| Formula | Symmetry | System | Functional | Remark | Result |
|---|---|---|---|---|---|
| subsurface O migration toward the (10-11) surface of Ru | - | the most weakly bound atom of an adsorbed layer of 4.5 O atoms/nm² (3 per cell), with the others left on the surface, from its most stable site up to 2.15 Å deep to that on the surface | r2SCAN+rVV10 + harmonic transition-state theory on rescaled rev-vdW-DF2 geometries and vibrations | not checked against measurements | log10 of the rate constant in s⁻¹ (200 °C) 9.1; log10 of the rate constant in s⁻¹ (300 °C) 9.8; log10 of the rate constant in s⁻¹ (400 °C) 10.3 |
| m-zirconium(IV) oxide | - | N–C defect pair (N_{O}–C_{O}), charge +3, at a 3-fold site of O, C1 symmetry, atom: the defect's C, with 1 N and 2 Zr as neighbours | r2SCAN | - | single-atom (Einstein) wavenumber (stiffest axis, with all other atoms held) 1549 cm-1; single-atom (Einstein) wavenumber (middle axis, with all other atoms held) 433 cm-1; single-atom (Einstein) wavenumber (softest axis, with all other atoms held) 306 cm-1 |
| HF-adsorbed fluorinated m-HfO2(-111) (rearranged, with surface F, 6.1 HF/nm²) | - | 1.31 nm² cell | r2SCAN+rVV10 | a rebuilt layer, which a real surface needn't reach | mean Bader charge (added H bonded to 1 O) 0.68 e; mean H-O bond length (added H bonded to 1 O) 1.006 Å |
| molybdenite (moly disulfide) | P63/mmc | Se–F defect pair (Se_{S}–F_{S}), 2H polytype, at the measured lattice, charge +1, atom: F with 3 Mo at 2.21 Å and 1 S at 2.80 Å, part of the defect | r2SCAN ΔSCF | such values missed their lab check, which had only other elements | core-level F 1s binding-energy shift (relative to F on S's site at charge -1) 2.56 eV; initial-state part of the F 1s shift (relative to F on S's site at charge -1) 2.46 eV; final-state (screening) part of the F 1s shift (relative to F on S's site at charge -1) 0.10 eV |
| gallium mononitride (GaN) | - | Fe interstitial (Fe_{i}), charge +2, 4 unpaired electrons, no free-carrier scattering, 1e20 defects/cm³, averaged over directions | PBEsol (partly with r2SCAN force constants) + T-matrix and Boltzmann transport | the same calculation in r2SCAN missed its lab check on dopants that give free carriers; the defect's scattering is probably a little low; leaves out scattering by the defect's spin or reorientation | lattice thermal conductivity at 300 K (with only the defect's force-constant change, as if it had no mass) 92.4 W/(m K) |
| single W adatom on Pd-substituted Ta(110) (Pd in 1/4 of the top layer) | - | - | transition-state theory on RPBE with r2SCAN+rVV10's prefactor | not checked against measurements; the added element's arrangement is assumed; the prefactor is assumed, and may be tenfold off | rate per path of exchange with a surface atom (25 °C) 0.0015 s⁻¹; rate per path of exchange with a surface atom (100 °C) 1.9 s⁻¹; rate per path of exchange with a surface atom (250 °C) 6400 s⁻¹; rate per path of exchange with a surface atom (400 °C) 570000 s⁻¹ |
| N_O substitutional defect near the Al2SiO5/GaN(0001) interface | - | 0.8 Å into the amorphous Al2SiO5 from interface 1, the Ga face, (0001), of GaN against Al2SiO5, at a site bonded to 2 Al + 1 Ga | HSE06 | one site in one model; a metastable level; not converged with the cell's size; this method missed its lab check | transition level above valence band of GaN (+2/+1) 1.73 eV; transition level below conduction band of GaN (+2/+1) 1.48 eV; transition level above valence band of amorphous Al2SiO5 (+2/+1) 2.53 eV; transition level below conduction band of amorphous Al2SiO5 (+2/+1) 3.19 eV; transition level above valence band of GaN (+1/0) 0.78 eV; transition level below conduction band of GaN (+1/0) 2.43 eV |
| AlSb (F-43m) with Cd replacing 3.12% of the Al atoms (5.4×10²⁰ cm⁻³) | - | periodic array of neutral dopants, at the undoped r2SCAN+rVV10 lattice, no spin-orbit coupling | HSE06 on r2SCAN geometries | not checked against measurements | energy of the conduction valley at L relative to the band edge (undoped host) 0.191 eV; change on doping in the energy of the conduction valley at L relative to the band edge 0.009 eV; energy of the conduction valley at Γ relative to the band edge (undoped host) 0.527 eV; change on doping in the energy of the conduction valley at Γ relative to the band edge 0.025 eV |
| bare NiSi(010), in the setting Pnma, whose b is the shortest axis | - | Cl atom (bonded to W, and to Si of the surface; one of 2 alike) of intact adsorbed WCl5, coverage 0.89 per nm² | RPBE ΔSCF on r2SCAN+rVV10 geometries | not checked against measurements; the thin slab distorts; the surface is metastable, as it has a lower form; at best metastable, as a reacted form is lower | core-level Cl 2p3/2 binding-energy shift (relative to Cl bonded to H in gaseous HCl, after adding the adsorbate-free surface's work function) -3.71 eV |
| He/1H-MoSe2 (one He atom, pristine free-standing monolayer) | - | in its physisorption well | HSE06-D3(BJ) on r2SCAN+rVV10 geometries | - | calculated gap between the filled and empty levels at Γ (in a periodic sheet of 81 atoms) 1.92 eV |
| SnF4(001) | - | ligand transfer F* + TiCl4 → Cl* + TiFCl3, which hands Cl to a top Sn atom (originally bonded to 6 F; already with 2 Cl in place of as many F), 1.65 nm² cell | transition-state theory on RPBE//r2SCAN+rVV10 | r2SCAN+rVV10 missed its lab check on barriers; a higher saddle may lie on the way; a lower path may exist | log10 of the rate of crossing the barrier in s⁻¹ (from the gas at 1 Torr, per free site, 150 °C) -13.0; log10 of the rate of crossing the barrier in s⁻¹ (from the gas at 1 Torr, per free site, 250 °C) -10.6; log10 of the rate of crossing the barrier in s⁻¹ (from the gas at 1 Torr, per free site, 350 °C) -8.9 |
| oxygen vacancy in amorphous In–W–Zn–O (In:W:Zn = 3:1:2) | - | mean over sites | HISS | a learned potential made the glass; not checked against measurements; single trapped electrons weren't searched, and may be lower in hybrids; some of its traps are shallow in r2SCAN, and may ionise in a larger cell; at some sites another trap is over 1 eV lower | transition level below conduction band (+2/0) 0.55 eV; transition level below conduction band (+2/0, after any downhill hop at each charge) 0.46 eV |
| otherwise hydrogen-terminated Si(110) surface | - | band of the Ge-H stretch of GeH bonded to two Ge and two Si (one mode per cell) at the reacting site after the step GeH3* → GeH* + H2(g) (at two bonded surface atoms (Ge-GeH3 and Ge-H)), 1.3 nm² cell | r2SCAN+rVV10 | not checked against measurements; the product may have lower forms | infrared intensity (per cell, field normal to the surface) 5.6 km/mol |
| amorphous-phase La2Si2O7 | - | reaction Si-O + NH3 → Si-NH2 + H-O of one molecule with one Si-O bond, at one 1.71 Å bond picked as typical, with the attacked Si bonded to 4 O, and the leaving O to 2 Si and 1 La at angles of 88° and 127° to the bond | transition-state theory on r2SCAN+rVV10 | not checked against measurements; a learned potential made the glass; other bonds change too; the search is unsure in glasses with a metal; the highest of 2 saddles; rough, as the saddle's unstable mode wasn't resolved; includes a lasting rearrangement of the glass; a higher saddle may lie on the way; no tunnelling or back reaction | log10 of the rate per bond in s⁻¹ (in equilibrium with the gas at 1 bar, 400 °C) -10.7; log10 of the rate per bond in s⁻¹ (in equilibrium with the gas at 1 bar, 900 °C) -4.0 |
| the aqueous equilibrium [Hf(H3SiO4)2(OH)2(H2O)2] ⇌ [Hf(H3SiO4)2(OH)3(H2O)]⁻ + H⁺ | - | ligand, in any protonation state: silicate | r2SCAN-D4/SMD//B3LYP-D4 with no outer waters and a literature proton hydration energy | the same calculation in ωB97M-V/SMD missed its lab check; the method's mean absolute error on like measurements is 4.0 log units | pKa at 25 °C 6.6 |
| gaseous ScOCl | - | name: chlorooxoscandium | binary-encounter-Bethe (BEB) theory on G0W0 levels//ωB97X-D3(BJ) | not checked against measurements | electron-impact ionization rate coefficient (Maxwellian electrons, kT = 2 eV) 2.9e-16 m³/s; electron-impact ionization rate coefficient (Maxwellian electrons, kT = 3 eV) 2.4e-15 m³/s; electron-impact ionization rate coefficient (Maxwellian electrons, kT = 5 eV) 1.5e-14 m³/s; electron-impact ionization rate coefficient (Maxwellian electrons, kT = 10 eV) 7.2e-14 m³/s |
| β-phase Ga2O3(010) surface after hydroxylation, with areal densities of 5.8 nm⁻² for terminal OH and 5.8 nm⁻² for bridging OH | - | reaction O-InEt2* + H2O → O-InEt(OH)* + C2H6 (co-reactant's ligand exchange; following O-H* + InEt3 → O-InEt2* + C2H6; the grafted In is bonded to one O and two OH of the surface), 1.37 nm² cell | rev-vdW-DF2//r2SCAN+rVV10 | r2SCAN+rVV10 missed its lab check on barriers; a higher saddle may lie on the way; a lower path may exist; the saddle covers only a later part of the step; the saddle covers only part of the step | reverse barrier (from the adsorbed products) 1.47 eV |
| (111) face of β-PbF2 | - | reaction Pb* + 2 F* + 2 SiCl4(g) → Pb vacancy + PbCl2(g) + 2 SiFCl3(g) at a top Pb atom (originally bonded to 7 F), 1.35 nm² cell | ωB97M-V//r2SCAN+rVV10 | r2SCAN+rVV10 missed its lab check on which materials etch; may include a rearrangement of the surface; the vacancy's form may be peculiar to r2SCAN+rVV10 | overall reaction energy per atom removed 1.01 eV |
| low-cristobalite SiO2(101) (single-silanol coverage: 4.9 nm⁻²) | - | band of the O-H stretch of weakly hydrogen-bonded OH bonded to Si (the 3rd highest in wavenumber of 3 such; one mode per cell) at the reacting site after the step Hf-O-H* + TiCl4 → Hf-O-TiCl3* + HCl (earlier: HfCl4 binds at O-H and loses Cl as HCl, then H2O replaces the grafted group's Cl with OH, releasing HCl (three times)), 1.6 nm² cell | PBEsol | not checked against measurements; the product may have lower forms | infrared intensity (per cell, field normal to the surface) 340 km/mol |
| sinoite (disilicon dinitride oxide) | - | P–B defect pair (P_{Si}–B_{Si}), charge +1, spin 1/2, about C1 symmetry, nucleus: N with 1 B at 1.66 Å and 2 Si at 1.81 to 1.82 Å, with the most spin | DD-PBE0 on HSE06 geometries | not fully relaxed | isotropic ¹⁴N hyperfine coupling a 34.0 MHz; axial ¹⁴N hyperfine coupling b (A∥ = a + 2b) 39.9 MHz; quadrupole coupling eQVzz/h of ¹⁴N 4.16 MHz; net spin on the atom (in its Voronoi cell) 0.840 electrons |
| the intermediate in the aqueous cleavage of the Si-O bond of SiH2(GeH3)-OH (a cluster model of SiGe) by OH⁻ | - | 3 further explicit waters, etchant at 1 mol/L, associative path; at this point: adduct | ωB97M-V/SMD//B3LYP-D4 | - | Si-O Wiberg bond order (bond to the leaving group) 0.68; intrinsic atomic orbital charge on the central Si 1.12 e; intrinsic atomic orbital charge on the leaving O -0.88 e |
| single Ag adatom at a square-microfacet (A-type) step on the Zn(0001) surface | - | - | transition-state theory on r2SCAN+rVV10 | this method missed its lab check on barriers; only a scale, as the barrier is under 3 kT | rate per path of hopping on the terrace (25 °C) 1.3e+12 s⁻¹; rate per path of hopping on the terrace (100 °C) 1.3e+12 s⁻¹; rate per path of hopping on the terrace (250 °C) 1.3e+12 s⁻¹; rate per path of hopping on the terrace (400 °C) 1.3e+12 s⁻¹ |
| a-InGaZnO4 obtained at a quenching rate of 270 K ps⁻¹ | - | O atom (bonded to 1 In, 1 Ga and 1 Zn; 3.89 Å from the defect) at an O vacancy with one H 2.3 Å away (charge -1; as H on metal; the missing O was bonded to 2 In and 2 Zn; the metals nearest to the vacant site are Zn at 1.6 Å, In at 1.8 Å, Zn at 1.9 Å, In at 2.3 Å and Ga at 3.4 Å) | HSE06 on r2SCAN geometries | such values missed their lab check; a learned potential made the glass; it may ionize in a larger cell; metals trap two of the electrons, and in HSE06 such forms are almost never as stable as charge +1; the sign means little, as η is near 1 | quadrupole coupling C_Q of ¹⁷O -5.08 MHz |
| clean GaAs(110) | - | reaction AsH2C(CH3)3(g) → AsHC(CH3)3* + H* (dissociative adsorption; AsHC(CH3)3 goes to the Ga atom and H to the As atom) at two top atoms that face each other across a trough (bare Ga and bare As), 1.35 nm² cell | r2SCAN+rVV10 | not checked against measurements | adsorption energy before reaction (negative if bound) -1.02 eV; reaction energy (from the separated reactants to the product) -0.52 eV |
| AlSc | Pm-3m | Re diffusing by the vacancy mechanism, on Al's site, paired with a vacancy of Al | r2SCAN | not checked against measurements; activation energies built on it missed their lab check | migration barrier (in all three dimensions) 3.06 eV; top of the highest hop in which the guest moves (above the lowest guest-vacancy pair) 3.06 eV |
| gaseous Cu(acac)(C2Me2) | - | name: (acetylacetonato)(2-butyne)copper | ωB97M-V without VV10//ωB97X-D3(BJ) | not checked against measurements | mean static electronic polarizability 21.3 Å³ |
| added Ir atom in a-HfAl2O5 | - | charge +1, mean over cells | DD-PBE0 on r2SCAN geometries | not checked against measurements; a learned potential made the glass; may be too low, as a lower state was found; a lower path may be missing; an electronic state is unsure | barrier to migrate 10 Å from its lowest site 4.24 eV |
| monolayer InSe supported on a monolayer of polar α-phase In2Se3 | - | 1×1 on 1×1 cells, the polar layer strained to fit, the polar layer's dipole towards InSe, which lies on its fourfold side | optB86b-vdW | not checked against measurements; sensitive to the choice of valence shells | interlayer binding energy 19.10 meV/Å²; interlayer spacing between the facing atomic planes 2.960 Å |
| amorphous In-Ga-Zn oxide (In:Ga:Zn = 4:1:1) | - | O atom (bonded to 5 In; 3.30 Å from the defect) at interstitial H (charge +1; as a hydroxyl; nearest metals Ga at 2.6 Å, In at 2.6 Å, In at 2.8 Å, In at 3.0 Å and In at 3.3 Å) | LAK on r2SCAN geometries | such values missed their lab check; a learned potential made the glass; the structure isn't a minimum in HSE06; includes a lasting rearrangement of the glass | quadrupole coupling C_Q of ¹⁷O 1.45 MHz |
| Al(C2H5)2Cp adsorbed on Al-terminated D023-ZrAl3(110) | - | - | rev-vdW-DF2 | some starts fell apart, so it may be short-lived | zero-point energy change on adsorption -0.02 eV; net Bader charge on the adsorbate -0.91 e; work function change on adsorption (one adsorbate per 2.45 nm²) -0.36 eV; highest harmonic wavenumber of the adsorbate 3150 cm-1 |
| single-layer SnS-type SnGeS2 with upper Ge/S and lower Sn/S atoms | - | uniform polarization reversal at fixed lattice | r2SCAN+rVV10 | not checked against measurements | switching barrier 424.43 meV per 4-atom cell |
| reaction Al(dmap)* → Al* + dmap* on Al/Cu-terminated η2-CuAl(001) (axes b < c < a) | - | dmap: 1-dimethylamino-2-propoxide | harmonic transition-state theory on rev-vdW-DF2 | this method missed its lab check on barriers; DFT didn't follow the whole path | log10 of the forward rate constant in s⁻¹ (200 °C) -0.3; log10 of the forward rate constant in s⁻¹ (300 °C) 2.1; log10 of the forward rate constant in s⁻¹ (400 °C) 3.7; log10 of the backward rate constant in s⁻¹ (300 °C, per site at unit coverages) 4.3 |